Computed values

1. asymmetric 50.1° grain boundary (2 -3 0)/(-2 8 -7) (Σ39) in CsCl-type IrAl: PBEsol+SOC + Landauer transport (remark: the same calculation in r2SCAN missed its lab check on pure metals' clean boundaries; may not be converged) resistance-area product 9.25 fΩ m², mean electron reflectance with the (2 -3 0) grain as the incident side 73.8 %, mean electron reflectance with the (-2 8 -7) grain as the incident side 74.1 %, Landauer–Büttiker conductance per unit area 0.07996 ×10¹⁵ S/m²
2. clean (110) surface of tungsten, reaction [S]* + AlMe3 → Me* + [S]AlMe2* (AlMe3 = trimethylaluminium) at a full inhibitor layer of butanethiol (bound by BuSH → C4H9* + S* + ½ H2; 2.7 per nm²), 1.48 nm² surface unit cell: r²SCAN+rVV10 Bader charge of the reacting W atom at the transition state 0.17 e, Bader charge of the reacting S atom at the transition state -1.19 e, Bader charge of the reacting Al atom at the transition state 2.34 e, Bader charge of the reacting C atom at the transition state -0.72 e
3. sphalerite-type GaN with Sc occupying 45.8% of the cation sublattice, zero stress, one Ga26Sc22N48 special quasirandom structure (SQS): PBEsol (remark: not checked against measurements) energy above the wurtzite phase 77.4 meV per formula unit
4. amorphous phase of In-Ga-Zn-O with 1:1:2 cation stoichiometry, O atom (bonded to 2 In and 2 Zn; 2.97 Å from the defect) at interstitial H (charge -1; as H on metal; nearest metals Zn at 1.7 Å, Ga at 1.7 Å, Zn at 2.9 Å, Zn at 3.0 Å and In at 3.3 Å): HSE06 on r²SCAN geometries (remark: such values missed their lab check; a learned potential made the glass; usually not the lowest form at this charge; includes a lasting rearrangement of the glass) NQCC C_Q for ¹⁷O -1.51 MHz
5. α-Al2O3(0001) (hydroxylated, bridging OH: 15.3 nm⁻²), band of the torsion of CH3 bonded to Si (3 modes per cell) at the reacting site after the step O-H* + SiMe2(NMe2)2 → O-SiMe2(NMe2)* + HNMe2, 1.4 nm² supercell: r²SCAN+rVV10 (remark: the product may have lower forms; less sure, as it couples to atoms that were held) contribution of the assigned motion to the band 40 %
6. surface reaction SiBr3Cl(ads) → SiBr3(ads) + Cl(ads) on C49-TiSi2(021) with Si termination (lattice parameters a < c < b): harmonic transition-state theory on RPBE//rev-vdW-DF2 (remark: the reactant is unbound in this method, so this means little) log10 of the forward rate coefficient in s⁻¹ at 200 °C 3.2, log10 of the forward rate coefficient in s⁻¹ at 300 °C 4.9, log10 of the forward rate coefficient in s⁻¹ at 400 °C 6.0
7. gas-phase reaction MoCl4(thf)2 + H2 → MoHCl3(thf)2 + HCl, thf: tetrahydrofuran: r²SCAN-D4//PBE0-D3(BJ) (remark: not checked against measurements) ΔH_rxn at 298 K 122.6 kJ/mol
8. lone HCl molecule on substrate-free graphene with a C6 ring vacancy whose 6 perimeter carbon sites are occupied by oxygen: RPBE-D3(0) on r²SCAN+rVV10 geometries (remark: r2SCAN+rVV10 missed its lab check on the few such cases measured) physisorption energy (negative if bound) -0.252 eV
9. Ir-for-Mo substitution in amorphous MoN, mean across local environments, one per site: r2SCAN (remark: not checked against measurements; a learned potential made the glass; some hops end in hardly any well; only 2 sites gave a value; sites were chosen for an easy hop of the host's atom) difference in vacancy-mediated diffusion activation energy from Mo self-diffusion, taken as barrier difference less vacancy binding energy -0.58 eV
10. TiCl4 on clean hexagonal La2O3(0001), non-dissociative adsorption, θ = 0.83 nm⁻²: r²SCAN+rVV10 shortest Cl-La bond length between adsorbate and surface 3.14 Å, shortest Ti-O bond length between adsorbate and surface 1.73 Å, largest Δr(Ti–Cl) upon adsorption 0.310 Å
11. amorphous phase of In-Ga-Zn-O with 2:2:1 cation stoichiometry, In atom (bonded to 5 O; 3.69 Å from the defect) at interstitial H (charge +1; as a hydroxyl; nearest metals Ga at 2.4 Å, Ga at 2.4 Å, In at 2.9 Å, In at 3.1 Å and Ga at 3.1 Å): r2SCAN (remark: such values missed their lab check, which had only other elements; a learned potential made the glass) ¹¹⁵In nuclear quadrupole coupling constant (C_Q) 197 MHz, quadrupolar asymmetry parameter η_Q 0.85
12. Ni3Al (Pm-3m), B migration by the interstitial mechanism: r²SCAN+rVV10 on rescaled r²SCAN geometries (remark: not checked against measurements; run without spin, though r2SCAN would give the crystal moments) migration barrier for 3D diffusion without ZPE correction 2.54 eV, ZPE-corrected 3D migration barrier (ZPE from r2SCAN) 2.50 eV
13. ferroelectric t-BaTiO3(001) (P4mm) between (001)-oriented platinum plates with no voltage across them, 13 cation planes thick, ending in TiO2, fcc Pt strained to fit the film, abrupt single-domain model, at the interface that the polarization points toward: r²SCAN+rVV10 (remark: not checked against measurements) interface distance d from the film's terminal cations to the electrode's first atomic layer 2.03 Å, rumpling of the electrode's first atomic plane 0.00 Å, σ_Bader (electrode half next to the interface) -0.25 e/nm², average Bader charge of the film's outermost O atoms -1.15 e, maximum protrusion of film oxygen beyond the film's outermost cations -0.11 Å
14. fcc Co, P_{Co} defect: RPBE (remark: this method missed its lab check) defect relaxation volume -1.5 Å³, slope of the defect formation energy versus biaxial strain in the (111) plane (tensile positive) 26 meV/%, formation energy change per unit tensile strain under [100] uniaxial stress 5 meV/%
15. the gas-phase reaction Zn(OMe)2 + H2O → Zn(OH)(OMe) + MeOH: ωB97M-V//PBE0-D3(BJ) (remark: not checked against measurements; the saddle lies below the separated products; the reactants first form a complex; the barrier from the reactants' complex may be much higher) enthalpy of activation, ΔH‡, at T = 298 K for a single step, with separated reactants as the zero of enthalpy -23.7 kJ/mol, Gibbs free energy of activation at 298 K and 1 bar (one step, relative to separated reactants) 21 kJ/mol, Gibbs free energy of activation at 500 K and 1 bar (one step, relative to separated reactants) 51 kJ/mol, Gibbs free energy of activation at 700 K and 1 bar (one step, relative to separated reactants) 82 kJ/mol
16. HfZrO4 (Cmmm), Al_{Zr} defect: HSE06 (remark: the host's gap may be too narrow; not checked against measurements) (−/+) thermodynamic transition level above the valence band edge 0.73 eV, (−/+) thermodynamic transition level below the conduction band edge 4.59 eV
17. gaseous FeF3, name: iron trifluoride: CCSD(T)//ωB97X-D3(BJ) (remark: not checked against measurements) vertical EA 3.00 eV, AEA 3.24 eV, vertical electron detachment energy of the anion 3.73 eV
18. bixbyite In2O3, O_{i}-Hf_{In} associate, q = +1, 6-fold coordinated In site, host In–O bond lengths 2.13–2.23 Å: r2SCAN (remark: such values missed their lab check, which had only other elements) initial-state In 3d core-level shift ΔE_B with respect to the perfect crystal for the atom at 3.0 Å from the defect centre 0.53 eV, initial-state In 3d core-level shift ΔE_B with respect to the perfect crystal for the atom at 3.2 Å from the defect centre 0.24 eV, initial-state In 3d core-level shift ΔE_B with respect to the perfect crystal for the atom at 3.4 Å from the defect centre 0.39 eV, initial-state In 3d core-level shift ΔE_B with respect to the perfect crystal for the atom at 3.6 Å from the defect centre 0.42 eV, initial-state In 3d core-level shift ΔE_B with respect to the perfect crystal for the atom at 3.9 Å from the defect centre 0.42 eV
19. hydroxylated (-111) surface of monoclinic HfO2 with 2.3 terminal OH/nm² and 2.3 bridging OH/nm², band of the bend of CH bonded to two C (mixed with the skeletal bend at CH bonded to two C; skeletal bend at C bonded to two C and N; the 9th highest in wavenumber of 9 such; one mode per cell) at the reacting site after the step OH* + aniline → NHPh* + H2O, 1.3 nm² supercell: r²SCAN+rVV10 (remark: the product may have lower forms) contribution of the assigned motion to the band 45 %
20. Na adatom (single atom) on defect-free freestanding graphene: r²SCAN+rVV10 (remark: not checked against measurements) penetration barrier through the sheet from the landing site 13.24 eV
21. NH2/NH-terminated amorphous Si3N4 (4.3 NH2/nm², 4.3 NH/nm²), reaction [C2H3O2]* + Hf(MeCp)2Me2 → Me* + [C2H3O2]Hf(MeCp)2Me (Hf(MeCp)2Me2 = dimethylbis(methylcyclopentadienyl)hafnium) at a full inhibitor layer of acetic acid (bound by AcOH + NH2* → C2H3O2* + NH3; 4.3 per nm²), less one molecule per cell,, supercell area 1.16 nm², p_gas = 10 Pa: transition-state theory on optB88-vdW//r²SCAN+rVV10 (remark: not checked against measurements; from a constrained structure, not a true saddle; its edge-sharing tetrahedra may be unusually reactive; one patch of a glass that a learned potential made; the slab has a lower form; with estimated vibrations) log10 k_r (reverse reaction, k_r in s⁻¹) at 250 °C -10.4, log10 of the reactive sticking probability at 250 °C -12.7
22. ScAl7N8 (Cm), W_{Sc} defect, atomically ordered alloy, each species in equilibrium with its pure elemental phase: HSE06 (remark: a hybrid suits this metal reservoir poorly; not checked against measurements) E_form at the VBM (q = -1) 11.31 eV, E_form at the VBM (q = -2) 16.31 eV
23. wurtzite AlN with Ca on 8.33% of the cation sites and Si on 8.33% of the cation sites, (0001) film at -2% biaxial strain, one quasi-random Al40Ca4Si4N48 cell, lowest unconstrained path found for polarization reversal in 48 formula units: PBEsol (remark: not checked against measurements) ferroelectric switching energy barrier 84.0 meV per formula unit
24. α-quartz SiO2 (P3_221), H_{i}-As_{Si} associate, charge -1, spin 1/2, about C1 symmetry, nucleus: O with 1 Si at 1.58 Å and 1 As at 1.92 Å, 1.92 Å from the atom with the most spin: PBEsol on HSE06 geometries (remark: this charge is never the stable one) a_iso(¹⁷O) -8.75 MHz, b(¹⁷O) in A∥ = a + 2b -14.3 MHz, spin density integrated over the atom's Voronoi cell 0.092 electrons